Formula  Space group  Functional  Result
C₁₁H₁₉ClN₂Pd  P1̄  r2SCAN+rVV10  number of electrons in occupied 2p states per N atom 3.6; VBM-referenced center of mass of the occupied N 2p partial DOS -5.40 eV; number of electrons in occupied 1s states per H atom 0.7; VBM-referenced center of mass of the occupied H 1s partial DOS -5.44 eV; number of electrons in occupied 4d states per Pd atom 8.8; VBM-referenced center of mass of the occupied Pd 4d partial DOS -1.12 eV
CsBaBiI₆  P312  r2SCAN+rVV10  number of electrons in occupied 5p states per Cs atom 6.0; VBM-referenced center of mass of the occupied Cs 5p partial DOS -7.01 eV; number of electrons in occupied 5p states per Ba atom 6.0; VBM-referenced center of mass of the occupied Ba 5p partial DOS -11.87 eV; number of electrons in occupied 6s states per Bi atom 2.0; VBM-referenced center of mass of the occupied Bi 6s partial DOS -9.75 eV
In2AlF5  C2/c  r2SCAN+rVV10  number of electrons in occupied 5s states per In atom 1.6; VBM-referenced center of mass of the occupied In 5s partial DOS -2.33 eV; number of electrons in occupied 5p states per In atom 0.7; VBM-referenced center of mass of the occupied In 5p partial DOS -4.04 eV; number of electrons in occupied 3p states per Al atom 0.5; VBM-referenced center of mass of the occupied Al 3p partial DOS -6.79 eV
YSc₂GeC  P4/mmm  r2SCAN meta-GGA  number of electrons in occupied 4d states per Y atom 2.1; number of electrons in occupied 3d states per Sc atom 1.8; mean energy of the filled scandium 3d states measured from the Fermi level -2.39 eV; number of electrons in occupied 4s states per Ge atom 1.4; mean energy of the filled germanium 4s states measured from the Fermi level -8.76 eV; number of electrons in occupied 4p states per Ge atom 3.3
Mg2ZnSe2S  Cmc21  r2SCAN meta-GGA  number of electrons in occupied 3d states per Zn atom 10; VBM-referenced center of mass of the occupied Zn 3d partial DOS -5.77 eV; number of electrons in occupied 4p states per Se atom 5.4; VBM-referenced center of mass of the occupied Se 4p partial DOS -1.54 eV; number of electrons in occupied 3p states per S atom 5.3; VBM-referenced center of mass of the occupied S 3p partial DOS -2.11 eV
Sr₆ZnIn₅  Cmmm  r2SCAN meta-GGA  number of electrons in occupied 3d states per Zn atom 10; mean energy of the filled zinc 3d states measured from the Fermi level -7.20 eV; number of electrons in occupied 5s states per In atom 1.6; mean energy of the filled indium 5s states measured from the Fermi level -5.15 eV; number of electrons in occupied 5p states per In atom 2.8; mean energy of the filled indium 5p states measured from the Fermi level -1.18 eV
ScZrNi₄In₂  P6̄m2  r2SCAN meta-GGA  number of electrons in occupied 5s states per In atom 1.2; mean energy of the filled indium 5s states measured from the Fermi level -6.39 eV; number of electrons in occupied 5p states per In atom 2.5; mean energy of the filled indium 5p states measured from the Fermi level -2.98 eV
K₂NaScBi₂  Ibam  r2SCAN+rVV10  number of electrons in occupied 6p states per Bi atom 4.4; VBM-referenced center of mass of the occupied Bi 6p partial DOS -1.22 eV
La2NiAu3Al4  P-4m2  r2SCAN meta-GGA  number of electrons in occupied 5d states per Au atom 9.5; mean energy of the filled gold 5d states measured from the Fermi level -5.53 eV; number of electrons in occupied 3p states per Al atom 2.3; mean energy of the filled aluminum 3p states measured from the Fermi level -2.89 eV
Ca₂Rh₅AgB₂  P4/mbm  r2SCAN meta-GGA  number of electrons in occupied 4d states per Rh atom 8.5; mean energy of the filled rhodium 4d states measured from the Fermi level -2.41 eV; number of electrons in occupied 4d states per Ag atom 9.8; mean energy of the filled silver 4d states measured from the Fermi level -4.46 eV; number of electrons in occupied 2p states per B atom 2.4; mean energy of the filled boron 2p states measured from the Fermi level -4.13 eV
Cs₂Pd₂USe₄  C2/m  r2SCAN+rVV10  number of electrons in occupied 5p states per Cs atom 6.0; mean energy of the filled cesium 5p states measured from the Fermi level -9.24 eV; number of electrons in occupied 4d states per Pd atom 9.2; mean energy of the filled palladium 4d states measured from the Fermi level -2.45 eV; number of electrons in occupied 6d states per U atom 2.5; number of electrons in occupied 5f states per U atom 2.9
Mg₄Ag₂Zn₂Ga  P1̄  r2SCAN meta-GGA  number of electrons in occupied 4p states per Ga atom 3.5; mean energy of the filled gallium 4p states measured from the Fermi level -3.07 eV
CsCeCl5  C2/c  r2SCAN+rVV10  number of electrons in occupied 5p states per Cs atom 6.0; VBM-referenced center of mass of the occupied Cs 5p partial DOS -5.86 eV; number of electrons in occupied 5d states per Ce atom 2.0; number of electrons in occupied 4f states per Ce atom 1.0; VBM-referenced center of mass of the occupied Ce 4f partial DOS -0.73 eV; number of electrons in occupied 3p states per Cl atom 5.4
KClO₃  Pnma  r2SCAN meta-GGA  number of electrons in occupied 3p states per K atom 6.0; VBM-referenced center of mass of the occupied K 3p partial DOS -10.77 eV; number of electrons in occupied 3p states per Cl atom 2.4; VBM-referenced center of mass of the occupied Cl 3p partial DOS -6.53 eV; number of electrons in occupied 2p states per O atom 4.8; VBM-referenced center of mass of the occupied O 2p partial DOS -2.46 eV
KSc(CO₃)₂  R3̄  r2SCAN meta-GGA  number of electrons in occupied 2p states per O atom 4.8; VBM-referenced center of mass of the occupied O 2p partial DOS -3.02 eV
Ba₃Ga₃As₅  R3̄c  r2SCAN+rVV10  number of electrons in occupied 5p states per Ba atom 6.0; VBM-referenced center of mass of the occupied Ba 5p partial DOS -13.47 eV; number of electrons in occupied 4s states per Ga atom 1.1; VBM-referenced center of mass of the occupied Ga 4s partial DOS -6.98 eV; number of electrons in occupied 4p states per Ga atom 2.0; number of electrons in occupied 4s states per As atom 1.6